DFT results

Al in Fm-3m, cubic, randomly distributed Ti_Al substitutional defects, 5.8 defects per 100 lattice sites by r²SCAN on PBEsol geometries → DOS at E_F 0.42 states/(eV atom)
CoSi2 in Fm-3m, cubic, randomly distributed Ni_Co substitutional defects, defect-to-lattice-site ratio 25.1:100, corresponding to 75% of the cobalt positions by DFT (PBEsol) → DOS at E_F 0.24 states/(eV atom)
HfAl3 in I4/mmm, tetragonal, free-standing [001] NW (diameter 0.77 nm), tI8 D0₂₂ lattice, 24 atoms per period along the axis, as Al18Hf6 by PBEsol + non-self-consistent spin-orbit coupling on rescaled r²SCAN geometries (remark: partly reconstructed from the ideal cut; functionals differ widely on its moments; its moments gain little, and may vanish with more k-points) → DOS at E_F 0.847 states/(eV atom)
HfN in Fm-3m, cubic, free-standing [111] NW (diameter 0.61 nm), 20-atom Hf10N10 repeat unit by DFT (r2SCAN) (remark: partly reconstructed from the ideal cut; magnetic here, unlike the bulk, perhaps spuriously; another spin state competes) → smearing-broadened DOS(E_F) for an in-gap Fermi level 0.0039 states/(eV atom)
Ta in Im-3m, cubic, randomly distributed Zn_Ta substitutional defects, 3.0 defects per 100 lattice sites by LDA on PBEsol geometries → DOS at E_F 1.2 states/(eV atom)
W2N in I41/amd, free-standing 0.55 nm diameter [110] nanowire, 12 atoms per repeat, as W8N4 by RPBE on rescaled r²SCAN geometries (remark: partly reconstructed from the ideal cut; functionals differ widely on its moments; its moments gain little, and may vanish with more k-points) → smearing-broadened DOS(E_F) for an in-gap Fermi level 0.492 states/(eV atom)
TiAl2 in Cmmm, orthorhombic, antisite mixing between the sublattices, chemical long-range order 0.74 (1 ordered, 0 random), spin-polarized from a ferromagnetic start by r²SCAN on PBEsol geometries (remark: this functional tends to overestimate metals' moments; relaxed without spin) → DOS at E_F 0.54 states/(eV atom), per-atom energy increase over the pristine crystal 0.114 eV/atom
TaN in Fm-3m, cubic, freestanding 1.87 nm (110) film, 12-atomic-layer-thick film by RPBE on rescaled r²SCAN geometries → DOS at E_F 0.345 states/(eV atom)